Computed values

* silyl-transfer reaction Si(OCH3)4 + Si2H6 → CH3OSi(OCH3)(SiH3)OCH3 + SiH3OCH3 in the gas phase: ωB97M-V//ωB97X-D3(BJ) (remark: not checked against measurements) enthalpy of the singlet transition state relative to the separated reactants at 298 K 175.0 kJ mol⁻¹
* gas-phase ligand exchange between CuCl and SiH2I2 to form CuI and SiH2ClI: ωB97M-V//ωB97X-D3(BJ) (remark: not checked against measurements) enthalpy of the singlet transition state relative to the separated reactants at 298 K -31.2 kJ mol⁻¹
* IrH(CO)4 + CH3 → Ir(CO)4 + CH4 (abstraction, gas phase): ωB97M-V//ωB97X-D3(BJ) (remark: this method missed its lab check on activation energies; strong spin-orbit coupling is left out) enthalpic barrier at 298 K from infinitely separated reactants along the doublet reaction path 6.2 kJ mol⁻¹
* gas-phase reaction InH2(OiPr) → InH3 + Me2CO: ωB97M(2)//PBE0-D3(BJ) (remark: not checked against measurements) ΔH^‡(298 K), single step 97.9 kJ mol⁻¹
* gas-phase reaction Al(CH3CH(CH2)CH3)2(EtCp) → Al(CH3CH(CH2)CH3)(EtCp)(CH3) + CH3CHCH2: r²SCAN-D4//PBE0-D3(BJ) (remark: the same calculation in ωB97M-V missed its lab check on main-group barriers; a bond opens before this saddle, over an unknown barrier) ΔH‡_298 (single step) 158.7 kJ mol⁻¹
* silyl-transfer reaction CuCl + SiH2Cl2 → Cu(SiHCl2) + HCl in the gas phase: CCSD(T)//ωB97X-D3(BJ) (remark: not checked against measurements; its basis overbinds saddles with such heavy atoms, so the barrier is probably too low) enthalpy of the singlet transition state relative to the separated reactants at 298 K 74.7 kJ mol⁻¹
* gas-phase protolysis Ni(CH2CHCH2)Cp + CH3OH → Ni(CH2CHCH2)(CH3O) + CpH: ωB97M-V//ωB97X-D3(BJ) (remark: this method missed its lab check on activation energies; the saddle lies below the separated products) enthalpy of the singlet transition state relative to the separated reactants at 298 K 83.6 kJ mol⁻¹
* the gas-phase reaction HfCpCl3 + HOSiH2OSiH2OH → Hf(OSiH2OSiH2OH)Cl3 + CpH, second reactant: a molecular model of a pair of neighbouring silanols; surface modeled: silica: ωB97M-V//ωB97X-D3(BJ) (remark: not checked against measurements; a proton relay through the neighboring OH wasn't searched, and can be far lower; another of the model's groups binds in the highest saddle, which may lie too low) enthalpy of the singlet transition state relative to the separated reactants at 298 K 9.9 kJ mol⁻¹
* gas-phase oxidative addition Ru(C2H5)Cp(CO) + NH3 → RuH(C2H5)(NH2)Cp(CO): PW6B95-D3(BJ)//ωB97X-D3(BJ) (remark: the same calculation in ωB97M-V missed its lab check on activation energies) enthalpy of the singlet transition state relative to the separated reactants at 298 K 106.3 kJ mol⁻¹
* the gas-phase reaction CH3CH(CH3)NC(CH3)NC(CH3)CH3 → CH3C(CH3)NC(CH3)NH + CH3CHCH2: PBE0-D3(BJ) (remark: the same calculation in ωB97M-V missed its lab check on main-group barriers) ΔH‡_298 (single step) 258.1 kJ mol⁻¹, entropy change on activation at 298 K and 1 bar, one step -5 J/(mol K)
* gas-phase protolysis Ir(acac)(CO)2 + HCOOH → Ir(HCOO)(CO)2 + Hacac, Hacac: acetylacetone (enol), acac: acetylacetonate: r²SCAN-D4//ωB97X-D3(BJ) (remark: the same calculation in ωB97M-V missed its lab check on activation energies; the saddle lies below the separated products; a lower saddle may exist) enthalpy of the singlet transition state relative to the separated reactants at 298 K 19.1 kJ mol⁻¹
* gas-phase reaction ZrCl3(OtBu) → ZrCl3(OH) + Me2C=CH2: ωB97M-V//PBE0-D3(BJ) (remark: not checked against measurements) ΔH^‡(298 K), single step 192.3 kJ mol⁻¹, Gibbs activation energy of the one-step reaction at 298 K and 1 bar 189 kJ mol⁻¹, Gibbs activation energy of the one-step reaction at 500 K and 1 bar 187 kJ mol⁻¹, Gibbs activation energy of the one-step reaction at 700 K and 1 bar 185 kJ mol⁻¹
* gas-phase reaction Zr(NHiPr)(NMe2)3 → ZrH(NMe2)3 + HN=CMe2: PBE0-D3(BJ) (remark: not checked against measurements; the saddle lies below the separated products) ΔH^‡(298 K), single step 145.8 kJ mol⁻¹, single-step entropy of the transition state relative to the reactants at 298 K and 1 bar -16 J/(mol K)
* gas-phase formation of MoO(NH2NH)F3 and HF from MoOF4 and N2H4 by protonolysis: PBE0-D3(BJ)//ωB97X-D3(BJ) (remark: the same calculation in ωB97M-V missed its lab check on activation energies) enthalpy of the singlet transition state relative to the separated reactants at 298 K -12.8 kJ mol⁻¹
* gas-phase oxidative addition Pt(CH3)2(cod) + CH3OH → PtH(CH3O)(CH3)2(cod), cod: 1,5-cyclooctadiene: PW6B95-D3(BJ)//ωB97X-D3(BJ) (remark: the same calculation in ωB97M-V missed its lab check on activation energies; part of the path wasn't followed, so the barrier may be higher) enthalpy of the singlet transition state relative to the separated reactants at 298 K 187.7 kJ mol⁻¹
* gas-phase ligand exchange between MoO2I2 and Al(CH3)3 to form MoO2(CH3)I and Al(CH3)2I: r²SCAN-D4//ωB97X-D3(BJ) (remark: not checked against measurements; the saddle lies below the separated products) enthalpy of the singlet transition state relative to the separated reactants at 298 K -46.0 kJ mol⁻¹
* the gas-phase reaction Si(CH3)3(N(C(CH3)(NCH3))(CH3)) → HMe-amd + Si(CH2)(CH3)2, HMe-amd: N,N'-dimethylacetamidine: r²SCAN+rVV10//PBE0-D3(BJ) (remark: the same calculation in ωB97M-V missed its lab check on main-group barriers; the saddle lies below the separated products) ΔH‡_298 (single step) 258.0 kJ mol⁻¹
* the gas-phase reaction cyclo[C(CH2CH3)(SiH3)CHCHCHCH] → cyclo[CH(CH2CH3)CHCHCHCH] + SiH2: CCSD(T)//PBE0-D3(BJ) (remark: the same calculation in ωB97M-V missed its lab check on main-group barriers) ΔH‡_298 (single step) 278.4 kJ mol⁻¹
* gas-phase reaction SiPh(OMe)3 + HF → SiF(OMe)3 + C6H6: CCSD(T)//PBE0-D3(BJ) (remark: not checked against measurements; the barrier from the reactants' complex may be much higher) one-step enthalpic barrier at 298 K, measured from the isolated reactants 127.8 kJ mol⁻¹
* gas-phase reaction GeF4 + H2O → GeF3(OH) + HF: r²SCAN-D4//PBE0-D3(BJ) (remark: not checked against measurements; the barrier from the reactants' complex may be much higher) one-step enthalpic barrier at 298 K, measured from the isolated reactants 34.6 kJ mol⁻¹
* the gas-phase reaction Al(OiPr)3 + H2O → Al(OH)(OiPr)2 + iPrOH: ωB97M-V//PBE0-D3(BJ) (remark: not checked against measurements; the saddle lies below the separated products; the reactants first form a complex; the barrier from the reactants' complex may be much higher) one-step enthalpic barrier at 298 K, measured from the isolated reactants -60.4 kJ mol⁻¹, G_TS − ΣG(separated reactants) at 298 K and 1 bar, one step -16 kJ mol⁻¹, G_TS − ΣG(separated reactants) at 500 K and 1 bar, one step 15 kJ mol⁻¹, G_TS − ΣG(separated reactants) at 700 K and 1 bar, one step 45 kJ mol⁻¹
* gas-phase reaction InCl2(NEtMe) → InHCl2 + MeN=CHMe: ωB97M-V//PBE0-D3(BJ) (remark: not checked against measurements) ΔH^‡(298 K), single step 146.2 kJ mol⁻¹, Gibbs activation energy of the one-step reaction at 298 K and 1 bar 149 kJ mol⁻¹, Gibbs activation energy of the one-step reaction at 500 K and 1 bar 149 kJ mol⁻¹, Gibbs activation energy of the one-step reaction at 700 K and 1 bar 149 kJ mol⁻¹
* gas-phase reaction Rh(iPr-amd)(cod) + H2 → RhH(cod) + HiPr-amd, cod: 1,5-cyclooctadiene, iPr-amd: N,N'-diisopropylacetamidinato: ωB97M-V//PBE0-D3(BJ) (remark: not checked against measurements; the saddle lies below the separated products; oxidative addition wasn't searched) one-step enthalpic barrier at 298 K, measured from the isolated reactants 74.1 kJ mol⁻¹, G_TS − ΣG(separated reactants) at 298 K and 1 bar, one step 112 kJ mol⁻¹, G_TS − ΣG(separated reactants) at 500 K and 1 bar, one step 138 kJ mol⁻¹, G_TS − ΣG(separated reactants) at 700 K and 1 bar, one step 165 kJ mol⁻¹
* gas-phase abstraction Ni(tmeda)Cl2 + H → Ni(CH3N(CH2)CH2CH2N(CH3)CH3)Cl2 + H2, tmeda: tetramethylethylenediamine: PBE0-D3(BJ)//ωB97X-D3(BJ) (remark: the same calculation in ωB97M-V missed its lab check on activation energies; spin-contaminated) enthalpic barrier at 298 K from infinitely separated reactants along the doublet reaction path 39.4 kJ mol⁻¹
* gas-phase reaction InMe3 + H2S → InMe2(SH) + CH4: ωB97M-V//PBE0-D3(BJ) (remark: not checked against measurements; the barrier from the reactants' complex may be much higher) one-step enthalpic barrier at 298 K, measured from the isolated reactants 42.9 kJ mol⁻¹, G_TS − ΣG(separated reactants) at 298 K and 1 bar, one step 87 kJ mol⁻¹, G_TS − ΣG(separated reactants) at 500 K and 1 bar, one step 117 kJ mol⁻¹, G_TS − ΣG(separated reactants) at 700 K and 1 bar, one step 147 kJ mol⁻¹
* the gas-phase reaction MoHBr3 → MoBr2 + HBr: ωB97M-V (remark: not checked against measurements; unsure, as CCSD(T) disagrees; spin-contaminated; the products need a change of spin) ΔH^‡(298 K), single step 235.8 kJ mol⁻¹, Gibbs activation energy of the one-step reaction at 298 K and 1 bar 228 kJ mol⁻¹, Gibbs activation energy of the one-step reaction at 500 K and 1 bar 223 kJ mol⁻¹, Gibbs activation energy of the one-step reaction at 700 K and 1 bar 219 kJ mol⁻¹, single-step entropy of the transition state relative to the reactants at 298 K and 1 bar 28 J/(mol K)
* gas-phase reaction W(OiPr)5 → WH(OiPr)4 + Me2CO: r²SCAN-D4//PBE0-D3(BJ) (remark: not checked against measurements; the saddle lies below the separated products) ΔH^‡(298 K), single step 151.4 kJ mol⁻¹
* gas-phase reaction Ru(tmm)(CO)2 + Si(CH3)(OSiH3)3 → Ru(Si(OSiH3)3)(CH3)(tmm)(CO)2, second reactant: a molecular model of a methyl; surface modeled: a low-k organosilicate; tmm: trimethylenemethane: PW6B95-D3(BJ)//ωB97X-D3(BJ) (remark: not checked against measurements) enthalpy of the singlet transition state relative to the separated reactants at 298 K 26.2 kJ mol⁻¹
* gas-phase formation of W(HCOO)F5 and HF from WF6 and HCOOH by protonolysis: PBE0-D3(BJ)//ωB97X-D3(BJ) (ωB97X-V for some structures) (remark: the same calculation in ωB97M-V missed its lab check on activation energies) enthalpy of the singlet transition state relative to the separated reactants at 298 K 57.6 kJ mol⁻¹
* gas-phase reaction GaCl2(NHEt) → GaCl2(NH2) + C2H4: r²SCAN-D4//PBE0-D3(BJ) (remark: not checked against measurements) ΔH^‡(298 K), single step 274.0 kJ mol⁻¹
* gas-phase reaction SiH2I2 + HF → SiHFI2 + H2: PBE0-D3(BJ) (remark: not checked against measurements; the barrier from the reactants' complex may be much higher) one-step enthalpic barrier at 298 K, measured from the isolated reactants 122.0 kJ mol⁻¹, activation entropy ΔS‡ at 298 K and 1 bar, elementary step, referenced to the isolated reactants -128 J/(mol K)
* gas-phase reaction SiH2(CH3)2 → SiHCH3 + CH4: r²SCAN+rVV10//PBE0-D3(BJ) (remark: the same calculation in ωB97M-V missed its lab check on main-group barriers) ΔH‡_298 (single step) 292.3 kJ mol⁻¹